Calculations on ordered ZnS0.25Te0.125Se0.625 [Pm, No. 6] with HSE06 hybrid DFT yield a median optical transition energy of 6.574 eV.